Calculated properties

IrRe$_3$ in I4/mmm, tetragonal
functional: r2SCAN
ΔH$_f$: -0.09 eV atom⁻¹

VSSe, 2D sheet
functional: PBE+D3(BJ)
remark: doubtful
ΔH$_f$: -0.72 eV atom⁻¹